Computed values

| Crystal | System | Theory | Remark | Lowest removal energy found among the sites, with any ligands supplied by the surface [eV] |
|---|---|---|---|---|
| originally adsorbate-free Si(100) with buckled dimer rows in p(2×2) order, with 6.8 Cl nm⁻² added by adsorption | removal of one surface atom as SiCl2(g), 1.18 nm² cell | rev-vdW-DF2//r²SCAN+rVV10 | not checked against measurements; an upper bound | 4.84 |
| initially bare Cu(110), after adsorbing 5.6 I per nm² | removal of one surface atom as Cu(g), 0.72 nm² cell | RPBE//r²SCAN+rVV10 | not checked against measurements; an upper bound | 2.98 |